crystal & symmetry & method & result \\
\hline
LaAlTe$_{3}$ & C2/m & r²SCAN+rVV10 & electron density-of-states effective mass 0.85 m_0; effective DOS N$_{c}$ (T = 300 K) 2e+19 cm^-3; energy of the next conduction band above the lowest one 0.27 eV; m$_{h}$ 0.60 m_0; hole density-of-states effective mass 0.62 m_0; hole effective density of states (Nv) at 300 K 1.2e+19 cm^-3 \\
Y2IrSn & P21/m & r2SCAN & volume per atom 25.0 Å³/atom \\
Ti$_{2}$ReZn & P4/mmm & r2SCAN & product of resistivity and electron mean free path along the least favourable axis 13.6 ×10⁻¹⁶ Ω m² \\
Cs$_{2}$KTlF$_{6}$ & Fm$\bar{3}$m & r2SCAN & electron occupation of the 6p subshell per thallium atom 0.6; Tl 6p-band center vs. VBM (occupied states) -2.28 eV; electron occupation of the 2p subshell per fluorine atom 5.7; F 2p-band center vs. VBM (occupied states) -1.03 eV \\
HfTiPd & P4/mmm & r2SCAN & electron occupation of the 5d subshell per hafnium atom 3.1; occupied Hf 5d band centre relative to E$_{F}$ -1.82 eV; electron occupation of the 3d subshell per titanium atom 2.8; occupied Ti 3d band centre relative to E$_{F}$ -1.46 eV; electron occupation of the 4d subshell per palladium atom 9.2; occupied Pd 4d band centre relative to E$_{F}$ -3.89 eV \\
FeNi$_{2}$Rh$_{5}$ & I4/mmm & r2SCAN & d ln M/d ln V 1.37; B 237 GPa \\
AgPd$_{2}$Te$_{6}$ & C2/m & r²SCAN+rVV10 & electronic density of states N(E$_{F}$) with SO coupling 0.45 per eV per atom \\
RbTlCaF$_{4}$ & I4mm & r2SCAN & energy separation between the two highest valence bands 1.13 eV \\